Within HSE, O interstitial near the amorphous Al<sub>2</sub>O<sub>3</sub>/amorphous InGa<sub>3</sub>Zn<sub>2</sub>O<sub>8</sub> interface (1.9 Å into the amorphous InGa3Zn2O8 from interface 1, bonded to 2 Ga + 1 Zn at charge +1, bonded to 1 Ga + 1 In + 1 Zn at charge -2) (remark: one site in one model; the defect moves or rebonds away from this site; its depth differs with its charge; this method missed its lab check) is found to have an effective U for charge state 0 of 0.93 eV.
Within r²SCAN, C on Si's site near the interface of SiO2 on 4H-SiC(11-20) (2.1 Å into the amorphous SiO2 from interface 2, at a site bonded to 4 O) (remark: one site in one model; includes a wider rearrangement of the stack; its rebonding leaves an atom further out short of a bond; involves a charge that breaks a bond of the interface's own; not converged with the cell's size; its depth differs with its charge; the same calculation in HSE06 missed its lab check) is found to have an effective U for charge state -1 of 0.86 eV.
Within HSE, a Ge vacancy near the interface of SiO2 on relaxed Si0.25Ge0.75(001) (6.1 Å into the Si0.25Ge0.75 from interface 2, at a site bonded to 3 Ge + 1 Si) (remark: one site in one model; not converged with the cell's size; this method missed its lab check) is found to have an effective U for charge state 0 of 0.32 eV.
Within HISS, an Al vacancy near the interface of Si<sub>3</sub>N<sub>4</sub> on the polar faces of Al<sub>0.25</sub>Ga<sub>0.75</sub>N (5.8 Å deep in Al<sub>0.25</sub>Ga<sub>0.75</sub>N, measured from interface 1 (metal-polar (0001) face of Al<sub>0.25</sub>Ga<sub>0.75</sub>N against Si<sub>3</sub>N<sub>4</sub>), 4 N neighbours) (remark: one site in one model; the defect moves or rebonds away from this site; the same calculation in HSE06 missed its lab check) is found to have an effective U for charge state +3 of 1.18 eV.
Within HSE, interstitial molecular O<sub>2</sub> in amorphous gallium zinc oxide (Ga:Zn = 2:1) (at a void-edge site hosting molecular O<sub>2</sub> (S = 1) at q = 0, neither O coordinated to a metal) (remark: a learned potential made the glass; not checked against measurements, and a related check on crystals missed; one site in one model) is found to have a correlation energy U including structural relaxation of -0.35 eV.
a single As vacancy near where Al<sub>2</sub>O<sub>3</sub> meets the Ga-terminated (001) face of GaAs (4.7 Å into the GaAs from interface 1, the upper cation-terminated (001) face of GaAs against Al<sub>2</sub>O<sub>3</sub>, site bonded to 4 Ga) was studied in TASK (remark: one site in one model; the defect moves or rebonds away from this site; the same calculation in HSE06 missed its lab check), where its effective U for charge state -1 equals 0.22 eV and its effective U for charge state -2 equals -0.24 eV.
Within TASK, hydrogen interstitial near the interface between orthorhombic Hf<sub>0.5</sub>Zr<sub>0.5</sub>O<sub>2</sub>(100) and amorphous Al<sub>2</sub>O<sub>3</sub> (on the a-Al<sub>2</sub>O<sub>3</sub> side, 0.1 Å from interface 1, bonds: 1 O at charge +1, 2 Al at charge -1) (remark: one site in one model; the H stays a proton, with its electrons on the stack's own atoms; its depth differs with its charge; the same calculation in HSE06 missed its lab check) is found to have an effective U for charge state 0 of -2.82 eV.
the N_O substitutional defect near the SiO<sub>2</sub>/GaN interface, polar-face model (5.8 Å from the Ga-face GaN (0001) interface (interface 1) into the amorphous SiO<sub>2</sub>, bonded to 2 Si) was studied in r²SCAN (remark: one site in one model; the same calculation in HSE06 missed its lab check), where its effective U for charge state 0 equals 2.19 eV.
Within HISS, substitutional Ta on an Hf site near the amorphous HfO<sub>2</sub>/amorphous SiO<sub>2</sub> interface (z = 0.1 Å into a-HfO<sub>2</sub> (z = 0 at interface 2), bonding neighbors: 7 O) (remark: one site in one model; includes a wider rearrangement of the stack; not converged with the cell's size; the same calculation in HSE06 missed its lab check) is found to have an effective U for charge state -1 of 0.55 eV, an effective U for charge state -2 of -0.15 eV and an effective U for charge state -3 of 1.25 eV.
Within HISS, interstitial O near the SiO<sub>2</sub>/Si(110) interface (interface 2, 5.7 Å into a-SiO<sub>2</sub>, bonds to 1 H + 1 O (q = 0) and to 1 H + 1 Si (q = -2)) (remark: one site in one model; the defect moves or rebonds away from this site; not converged with the cell's size; the same calculation in HSE06 missed its lab check) is found to have an effective U for charge state -1 of -0.69 eV.
Within HSE, substitutional Ga on the As site near the interface of Al<sub>2</sub>O<sub>3</sub> on cation-terminated In<sub>0.5</sub>Ga<sub>0.5</sub>As(001) ((2 Ga, 2 In)-coordinated site in In<sub>0.5</sub>Ga<sub>0.5</sub>As, d = 4.7 Å from interface 2, lower cation-terminated (001) face in contact with Al<sub>2</sub>O<sub>3</sub>) (remark: one site in one model; not converged with the cell's size; this method missed its lab check) is found to have an effective U for charge state +1 of 0.22 eV, an effective U for charge state 0 of 0.41 eV and an effective U for charge state -1 of 0.33 eV.
Within r²SCAN, interstitial O near the interface of amorphous ZrO2 on amorphous Al2O3 (5.3 Å into the amorphous ZrO2 from interface 1, bonded to 1 O + 2 Zr at charge +2, bonded to 3 Zr at charge -2) (remark: one site in one model; the defect moves or rebonds away from this site; the same calculation in HSE06 missed its lab check) is found to have an effective U for charge state +1 of 0.61 eV.
Within TASK, an Al vacancy near the interface of SiO<sub>2</sub> on the polar faces of Al<sub>0.25</sub>Ga<sub>0.75</sub>N (0.6 Å into the Al0.25Ga0.75N from interface 1, the metal face, (0001), of Al0.25Ga0.75N against SiO2, at a site bonded to 3 N + 1 O) (remark: one site in one model; includes a wider rearrangement of the stack; the defect moves or rebonds away from this site; not converged with the cell's size; the same calculation in HSE06 missed its lab check) is found to have an effective U for charge state +2 of 0.47 eV.
Within r²SCAN, O interstitial near the amorphous HfO<sub>2</sub>/amorphous In<sub>3</sub>GaZn<sub>2</sub>O<sub>8</sub> interface (in a-In<sub>3</sub>GaZn<sub>2</sub>O<sub>8</sub>, 4.3 Å from interface 2, bonded to 2 In + 2 Zn for q = +2 and 3 In + 1 Zn for q = -2) (remark: one site in one model; the defect moves or rebonds away from this site; its depth differs with its charge; the same calculation in HSE06 missed its lab check) is found to have an effective U for charge state +1 of 0.39 eV.
W on Hf's site near the interface of amorphous HfO2 on monolayer WSe2 (2.7 Å into the amorphous HfO2 from interface 1, at a site bonded to 7 O) was studied in r2SCAN+rVV10 (remark: one site in one model; the same calculation in HSE06 missed its lab check), where its effective U for charge state +1 equals 0.70 eV.
Within TASK, Ga-vacancy defect near the interface of a pseudomorphically strained Al<sub>0.5</sub>Ga<sub>0.5</sub>N epilayer on GaN(0001) (6.2 Å deep in GaN from interface 1, the Ga-polar (0001) face of GaN in contact with Al<sub>0.5</sub>Ga<sub>0.5</sub>N, 4-fold N coordinated) (remark: one site in one model; the defect moves or rebonds away from this site; a broken-symmetry spin state; the same calculation in HSE06 missed its lab check) is found to have an effective U for charge state +2 of -0.74 eV and an effective U for charge state +1 of 0.35 eV.
Within HISS, O interstitial near the amorphous HfO<sub>2</sub>/amorphous InGa<sub>3</sub>Zn<sub>2</sub>O<sub>8</sub> interface (6.3 Å into the amorphous InGa3Zn2O8 from interface 1, bonded to 1 Ga + 1 O at charge +1, bonded to 1 Ga + 1 In + 2 Zn at charge -2) (remark: one site in one model; includes a wider rearrangement of the stack; the defect moves or rebonds away from this site; not converged with the cell's size; its depth differs with its charge; the same calculation in HSE06 missed its lab check) is found to have an effective U for charge state 0 of 1.93 eV and an effective U for charge state -1 of -1.74 eV.
V_Si near the interface of HfO<sub>2</sub> over SiO<sub>2</sub> on Si(110) (in Si, 6.5 Å from interface 1 (upper Si(110) face in contact with SiO<sub>2</sub>), site coordinated by 4 Si) was studied in TASK (remark: one site in one model; a nearby site is lower; a lower state of another sort isn't counted; a broken-symmetry spin state; the same calculation in HSE06 missed its lab check), where its effective U for charge state +1 equals 0.43 eV, its effective U for charge state 0 equals 0.60 eV and its effective U for charge state -1 equals 0.19 eV.
Within HSE06 (relaxed in HSE06), interstitial O in amorphous In2O3 (at a site where it rests at charge 0 as a peroxide ion, with O bonded to In at 2.21 Å, In at 2.42 Å, and O bonded to In at 2.25 Å, In at 2.32 Å, In at 2.56 Å) (remark: a learned potential made the glass; not checked against measurements, and a related check on crystals missed; one site in one model) is found to have a correlation energy U including structural relaxation of -0.33 eV.
a single As vacancy near where HfO<sub>2</sub> meets the In-terminated (001) face of InAs (1.9 Å into the InAs from interface 1, the upper cation-terminated (001) face of InAs against HfO<sub>2</sub>, site bonded to 4 In) was studied in TASK (remark: one site in one model; not converged with the cell's size; the same calculation in HSE06 missed its lab check), where its effective U for charge state +2 equals -0.26 eV and its effective U for charge state +1 equals 1.00 eV.
Within HSE, interstitial O in non-crystalline Ga-Zn oxide of metal ratio Ga:Zn = 1:1 (site stable as a peroxide at charge 0, O coordinated by Ga (1.92 Å) and Ga (1.93 Å), its partner O by Zn (2.04 Å) and Zn (2.13 Å)) (remark: a learned potential made the glass; not checked against measurements, and a related check on crystals missed; a single hole may be bound too weakly; one site in one model; may include the glass's own relaxation; includes a lasting rearrangement of the glass; a lower form of another sort isn't counted) is found to have a correlation energy U including structural relaxation of -1.12 eV.
interstitial hydrogen near the interfaces of a Hf<sub>0.5</sub>Zr<sub>0.5</sub>O<sub>2</sub>/SiO<sub>2</sub> bilayer dielectric on Si(001) (d = 1.3 Å into a-SiO<sub>2</sub> from interface #1, Si(001) (upper face)/SiO<sub>2</sub>, CN = 1 (to Si) for q = +1, CN = 1 (to Si) for q = -1) was studied in TASK (remark: one site in one model; its rebonding leaves an atom further out short of a bond; not converged with the cell's size; its depth differs with its charge; the same calculation in HSE06 missed its lab check), where its effective U for charge state 0 equals 0.10 eV.
Within HISS, O interstitial near the amorphous Al<sub>2</sub>O<sub>3</sub>/amorphous SiO<sub>2</sub> interface (located 3.4 Å inside the amorphous Al<sub>2</sub>O<sub>3</sub> layer from interface 1, coordinated by 1 O + 1 Si at charge +1 and by 2 Si at charge -2) (remark: one site in one model; includes a wider rearrangement of the stack; the defect moves or rebonds away from this site; not converged with the cell's size; an unsure charge correction; its depth differs with its charge; the same calculation in HSE06 missed its lab check) is found to have an effective U for charge state -1 of -2.67 eV.
an O vacancy near the interface of monoclinic ZrO<sub>2</sub>(001) on amorphous SiO<sub>2</sub> (at a depth of 0.5 Å inside the monoclinic ZrO<sub>2</sub>, measured from interface 2, bonded to 1 Si and 2 Zr) was studied in HSE (remark: one site in one model; a nearby site is lower; a lower state of another sort isn't counted; this method missed its lab check), where its effective U for charge state +1 equals -1.33 eV.
Within TASK, interstitial oxygen close to the interface of amorphous Al<sub>2</sub>O<sub>3</sub> with the (001) face of In<sub>2</sub>O<sub>3</sub> in the bixbyite structure (2.7 Å into the amorphous Al2O3 from interface 2, bonded to 1 Al + 1 In + 1 O at charge +2, bonded to 3 Al at charge -2) (remark: one site in one model; the defect moves or rebonds away from this site; its depth differs with its charge; the same calculation in HSE06 missed its lab check) is found to have an effective U for charge state 0 of 1.48 eV.
interstitial C near the interface of Al2O3 on 4H-SiC(0001) (0.7 Å into the amorphous Al2O3 from interface 1, the Si face, (0001), of 4H-SiC against Al2O3, bonded to 1 C + 3 Si at charge +2, bonded to 4 Si at charge -2) was studied in TASK (remark: one site in one model; includes a wider rearrangement of the stack; the defect moves or rebonds away from this site; not converged with the cell's size; the same calculation in HSE06 missed its lab check), where its effective U for charge state -1 equals -0.72 eV.
Within HISS, interstitial hydrogen near the interface of a HfO<sub>2</sub>/SiO<sub>2</sub> stack on Si<sub>0.75</sub>Ge<sub>0.25</sub>(001) strained to the Si lattice (1.4 Å into the amorphous SiO2 from interface 4, the lower (001) face of Si0.75Ge0.25 against SiO2, bonded to 1 Si at charge +1, bonded to 1 Si at charge -1) (remark: one site in one model; its rebonding leaves an atom further out short of a bond; the same calculation in HSE06 missed its lab check) is found to have an effective U for charge state 0 of 0.72 eV.
Within r²SCAN, an As vacancy near the interface of Al2O3 on In-terminated InAs(001) (8.2 Å into the InAs from interface 2, the lower cation-terminated (001) face of InAs against Al2O3, at a site bonded to 4 In) (remark: one site in one model; includes a wider rearrangement of the stack; a charge may be bound only by the small cell; the same calculation in HSE06 missed its lab check) is found to have an effective U for charge state -2 of -0.10 eV and an effective U for charge state -3 of 0.56 eV.
substitutional Ga on an Hf site near the amorphous HfO<sub>2</sub>/amorphous InGaZn<sub>4</sub>O<sub>7</sub> interface (z = 0.4 Å into a-HfO<sub>2</sub> (z = 0 at interface 2), bonding neighbors: 7 O) was studied in TASK (remark: one site in one model; involves a charge at which the stack's own anions bond to each other; the same calculation in HSE06 missed its lab check), where its effective U for charge state 0 equals -0.86 eV.
an H interstitial defect near the Al<sub>2</sub>O<sub>3</sub>–Al<sub>0.25</sub>Ga<sub>0.75</sub>N(0001) interface (5.0 Å into the Al0.25Ga0.75N from interface 2, the N face, (000-1), of Al0.25Ga0.75N against Al2O3, bonded to 1 N at charge +1, bonded to 2 Al + 1 Ga at charge -1) was studied in HSE (remark: one site in one model; this method missed its lab check), where its effective U for charge state 0 equals -2.52 eV.
Within r²SCAN, substitutional N on an O site near the amorphous Al<sub>2</sub>O<sub>3</sub>/amorphous InGaZnO<sub>4</sub> interface (at a depth of 0.4 Å in amorphous Al<sub>2</sub>O<sub>3</sub> from interface 2, with 2 Al and 2 In nearest neighbors) (remark: one site in one model; includes a wider rearrangement of the stack; the same calculation in HSE06 missed its lab check) is found to have an effective U for charge state +1 of -0.15 eV and an effective U for charge state 0 of -0.02 eV.
Within r²SCAN, an O vacancy near the interface of Si2N2O on Si(001) (1.9 Å into the amorphous Si2N2O from interface 1, at a site bonded to 2 Si) (remark: one site in one model; the same calculation in HSE06 missed its lab check) is found to have an effective U for charge state +1 of -2.37 eV.